Simulation summary

ωB97X-D3(BJ) run on gas-phase protolysis NbCp(CO)4 + HCl → NbCl(CO)4 + CpH finished: Nb–C bond distance (reacting bond, first reactant) = 2.38 Å, Mayer's bond order for the reacting niobium-carbon bond in the first-listed reactant = 1.92, Hirshfeld charge q_Nb in reactant 1 = 0.33 e, length of the reacting H–Cl bond in the second reactant = 1.28 Å, H–Cl Mayer bond order in the second reactant (reacting bond) = 0.99